First-principles data

We ran RPBE ΔSCF on r2SCAN+rVV10 geometries on a surface Co atom (bonded to 9 Co, and to C of the adsorbate; 0.4 Å above the adsorbate-free surface's top heavy atom) beside intact adsorbed 1,3-dimethylimidazol-2-ylidene on pristine Co(0001) (adsorbate coverage of 1.19 per nm²) (remark: its lab check passed, but had no case like this; about the mean of a spin-split line) and found that its core-level Co 2p3/2 binding-energy shift (relative to the substrate's own line) is -0.03 eV.